Computed values

## cadmium pyroantimonate (Cd2Sb2O7) (space group C2/m)
DFT-PBE results
bulk modulus: 76 GPa

## Cs4CrPtF12 (space group R-3m)
PET-OMat-S (machine-learned potential) results
bulk modulus: 14 GPa

## L12 YIn3
DFT (LDA) results
bulk modulus: 71 GPa

## Mg2AsBr (space group R-3m)
MACE-MPA-0 (machine-learned potential) results
bulk modulus: 42 GPa

## CoNi2Cu (space group Cmmm)
MACE-MPA-0 (machine-learned potential) results
bulk modulus: 192 GPa

## Ga7AlP3As5 (space group Pm)
PET-OMAD-S (machine-learned potential) results
bulk modulus: 70 GPa

## CaIn2Sn (space group P4/mmm)
PET-OMAD-S (machine-learned potential) results
bulk modulus: 45 GPa

## K2TaNbS6 (space group Fm-3m)
SevenNet-0 (machine-learned potential) results
bulk modulus: 67 GPa

## titanium (Ti) (space group Fm-3m)
DFT-PBE results
bulk modulus: 108 GPa
measured: Ti (P63/mmc): bulk modulus = 107.7 GPa (293 K)

## Hf2TiCrN4 (space group P2/m)
PET-OMat-S (machine-learned potential) results
bulk modulus: 226 GPa

## cubic strontium stannate (space group Pm-3m)
DFT-PBE results
bulk modulus: 144 GPa

## TlGaF4 (space group I-4m2)
DFT-PBE results
bulk modulus: 19 GPa

## Al3AsSb2 (space group P3m1)
r²SCAN+D3(BJ)-ATM results
bulk modulus: 62 GPa

## CuCo5Te8 (space group F-43m)
PET-OMat-S (machine-learned potential) results
bulk modulus: 73 GPa

## SrEu3O4 (space group Pm-3m)
MACE-MPA-0 (machine-learned potential) results
bulk modulus: 88 GPa

## GaAlNP (space group Pmm2)
PET-MAD-S 1.6 (machine-learned potential) results
bulk modulus: 124 GPa

## Hg4SSeTe2 (space group P3m1)
Stillinger-Weber (force field) results
bulk modulus: 49 GPa

## lead titanate (PbTiO3) (space group Pm-3m), lattice fixed to that of PbZrO3
PET-OMat-S (machine-learned potential) results
bulk modulus: 80 GPa
measured: unstrained PbTiO3 (tetragonal perovskite, P4mm): bulk modulus = 85.7 GPa (X-ray diffraction)

## TaWMo2S8 (space group P3m1)
GFN1-xTB (tight binding) results
bulk modulus: 58 GPa

## TaWSe8 (space group P422)
DFT-PBE results
bulk modulus: 48 GPa

## TiSn2HfO8 (space group P-1)
DFT-PBEsol results
bulk modulus: 208 GPa

## hexagonal zinc telluride (space group P63mc)
DFT (LDA) results
bulk modulus: 56 GPa
measured: ZnTe (zincblende, F-43m): bulk modulus = 51 GPa

## Li2Pt (space group P6/mmm)
PET-OMat-S (machine-learned potential) results
bulk modulus: 68 GPa

## Ni7Al2Ge2 (space group P-6m2)
PET-OMat-S (machine-learned potential) results
bulk modulus: 158 GPa